Simulation summary

Task: estimate the PBEsol result for the Ir-Co-Ni compound IrCo₂Ni₂ in P4/m (superlattice with 1/1 periodicity) (remark: doubtful).
Answer: net moment 0.92 μB/atom

Q: What does r2SCAN+D3(BJ)-ATM give for AlTe (aluminum telluride) in P6₃/mmc?
A: The density of states within about 0.4 eV of the Fermi level is 0.306 states/eV per atom.

Task: estimate the TM result for AmOBr in P4/nmm.
Answer: largest spin moment on one atom 5.977 μB

Task: estimate the AM05 result for SrRhNiSb2 in P4/nmm (remark: doubtful: it includes the strain energy of another functional's geometry).
Answer: energy of formation -0.58 eV/atom

Task: estimate the r2SCAN+D3(BJ) result for Lu₂H₂ClI₃ in P3m1.
Answer: energy of formation -1.59 eV/atom

Q: What does LDA give for B₂AsP in P4̄m2 (superlattice with 3/3 periodicity)?
A: The onset of strong absorption (10 per μm) is 3.389 eV, the reflectance at 589 nm is 29.43 %, the refractive index at 589 nm is 3.371, the extinction coefficient at 589 nm is 0.006, the refractive index at 193 nm is 2.382 and the extinction coefficient at 193 nm is 3.666.

Q: What does vdW-DF-cx give for the V-Pd-Au compound VPdAu in Pmmn (superlattice with 2/2 periodicity)?
A: The density of states within about 0.4 eV of the Fermi level is 0.840 states/eV per atom.

Q: What does LAK give for the La-Ce-Pt compound LaCePt₈ in P4/mmm (superlattice with 1/1 periodicity)?
A: The volume is 19.9 Å³/atom.